{"formula": "InSb5Te9", "sg": "P3m1", "case": "V_Te^× (site 5 of 9), 45 atoms per supercell, pure elements as reference", "xc": "rVV10", "formation enthalpy [eV]": 1.51}
{"formula": "strontium calcium gallium germanide Sr2CaGa2Ge2", "sg": "Immm", "xc": "GGA-PBEsol", "D(E) averaged from about 0.4 eV below to about 0.4 eV above E_F [states/eV per atom]": 0.335}
{"formula": "calcium cobalt arsenide CaCo2As2", "sg": "I4/mmm", "case": "V_Co^×, 25 atoms per supercell, pure elements as reference", "xc": "GGA-PBEsol", "formation enthalpy [eV]": 0.30}
{"formula": "Sr4Mg3Al", "sg": "P4/mmm", "case": "(110) surface, 8.6 Å film", "xc": "HSE", "work function [eV]": 2.83}